Simulation summary

formula, space group, theory, result
SrBeS2 (110) surface, "I-42d, No. 122", DFT-r2SCAN, ionization energy 4.55 eV
MgSb2As2, "P41212, No. 92", DFT-r2SCAN, energy of formation -0.25 eV/atom